First-principles data

1. atomic S adsorbed on α-cristobalite SiO2(101) with 4.9 single silanols per nm², 0.61/nm² coverage: HSE06-D3//r²SCAN+rVV10 (remark: the same calculation in r2SCAN+rVV10 missed its lab check; at best metastable, as a reacted form is lower in r2SCAN+rVV10; a bond of the surface opens) adsorption energy (negative if bound) -0.87 eV